DFT results

- Zn_Al near the a-Al2O3/a-InGaZn4O7 interface, interface 2, depth 5.1 Å into a-Al2O3, 5 oxygen neighbors: TASK (remark: one site in one model; includes a wider rearrangement of the stack; involves a charge at which the stack's own anions bond to each other; not converged with the cell's size; the same calculation in HSE06 missed its lab check) (+1/-1) charge transition level above the a-InGaZn4O7 VBM 0.54 eV
- O interstitial near the amorphous HfO2/amorphous InGaZn4O7 interface, distance 1.6 Å into a-HfO2 from interface 2, bonding: 1 O (q = +2), 1 Hf + 1 In + 2 Zn (q = -2): TASK (remark: one site in one model; a metastable level in HSE06; the defect moves or rebonds away from this site; its depth differs with its charge; the same calculation in HSE06 missed its lab check) (+1/-2) charge transition level above the a-InGaZn4O7 VBM 1.07 eV